Formula  Space group  Case  Functional  Energy given off on taking up O2 [eV per molecule]  Mass that the first step takes up as O2 [%]
orthorhombic tantalum beryllium silicide (Ta3Be2Si)  Cmcm, No. 63  species: O2  DFT-r2SCAN  11.26  2.7